Calculated properties

Calculations on the point defect Sc_Zr in trigonal Cs₂F₆Zr in P3̄m1 (in the growth that favours it most) with r²SCAN with HSE06 band edges (remark: further charges may be stable) yield a formation energy (E_F = E_g/2) of -0.70 eV. Calculations on C on N's site in Ba3NF3 in P21/m (in equilibrium with the phases into which the crystal would decompose) with r²SCAN with HSE06 band edges yield a formation energy (E_F = E_g/2) of 4.32 eV. Calculations on the point defect Sm_Sr in orthorhombic AlP₃Sr₃ in Cmce (site 8f at 0 0.17 0.15, in the growth that favours it most) with r²SCAN+rVV10 with HSE06 band edges yield a formation energy (E_F = E_g/2) of 0.40 eV. With r²SCAN with HSE06 band edges, we obtain for Al vacancy in Ag2Al2Se3S in C2 (in the growth that favours it most) a formation energy (E_F = E_g/2) of 2.15 eV. With r²SCAN+rVV10 with HSE06 band edges, we obtain for the point defect As_Ge in monoclinic GeSc₂Te₄ in C2/m (in the growth that favours it most) (remark: further charges may be stable) a formation energy (E_F = E_g/2) of 0.62 eV. Calculations on the point defect Tm_Te in orthorhombic MgMoO₆Te in P2₁2₁2 (in the growth that favours it most) with r²SCAN+rVV10 with HSE06 band edges yield a formation energy (E_F = E_g/2) of 2.14 eV. Calculations on the point defect Teᵢ in wurtzite MgTe (in the growth that favours it most) with r²SCAN+rVV10 with HSE06 band edges yield a formation energy (E_F = E_g/2) of 1.58 eV. Calculations on the point defect Sn_In in hexagonal C₃H₃InO₆ in P6₃ (in equilibrium with the phases into which the crystal would decompose) with r²SCAN+rVV10 with HSE06 band edges yield a formation energy (E_F = E_g/2) of 1.36 eV. With r²SCAN with HSE06 band edges, we obtain for the point defect V_N in tetragonal CaCuN in P4₂/mmc (in the growth that favours it most) a formation energy (E_F = E_g/2) of 1.32 eV. With r²SCAN with HSE06 band edges, we obtain for the point defect V_Hg in tetragonal HgMg₂S₄Zn in I4̄2m (in the growth that favours it most) a formation energy (E_F = E_g/2) of 2.14 eV. With r²SCAN+rVV10 with HSE06 band edges, we obtain for the point defect V_Mg in monoclinic C₁₂H₁₀MgO₅S in C2/c (in equilibrium with the phases into which the crystal would decompose) (remark: further charges may be stable) a formation energy (E_F = E_g/2) of 3.38 eV. Calculations on the point defect Pr_Dy in rhombohedral DyO₂Rb in R3̄m (in the growth that favours it most) with r²SCAN with HSE06 band edges yield a formation energy (E_F = E_g/2) of 0.12 eV. Calculations on the point defect V_As in orthorhombic As₃Ge₃Rb in Pnma (site 4c at 0.12 0.25 0.42, in the growth that favours it most) with r²SCAN+rVV10 with HSE06 band edges (remark: further charges may be stable) yield a formation energy (E_F = E_g/2) of 1.69 eV. With r²SCAN with HSE06 band edges, we obtain for the point defect Gaᵢ in tetragonal AlGa₃P₄ in I4̄2m (in the growth that favours it most) a formation energy (E_F = E_g/2) of 3.28 eV. With r²SCAN with HSE06 band edges, we obtain for the point defect Li_Cd in orthorhombic AsCdGeP in I2₁2₁2₁ (in the growth that favours it most) a formation energy (E_F = E_g/2) of 0.46 eV. With r²SCAN+rVV10 with HSE06 band edges, we obtain for interstitial H in Zn3BeTe4 in I-42m (in the growth that favours it most) a formation energy (E_F = E_g/2) of 1.64 eV.